Simulation summary

1. butanal adsorbed on Si(100)-(2×1), with one H on each dimer atom, coverage 0.85 per nm², reacted: C4H9O (with H from the surface, on Si): RPBE-D3//r2SCAN+rVV10 (remark: not checked against measurements; other products may be lower) ΔE_ads, reactive, from the gas phase (exothermic < 0) -1.56 eV
2. AlMe2Cl adsorbed on Ir(111), with a quarter layer of O in fcc hollows (2×2), coverage 0.98 per nm², reacted: split into AlCH3Cl (on Ir and O) and CH3 (on O), 1 Al-C bond opened: r2SCAN+rVV10 (remark: not checked against measurements; counts from the monomer, though the vapour can be largely dimers; other products may be lower) ΔE_ads, reactive, from the gas phase (exothermic < 0) -3.44 eV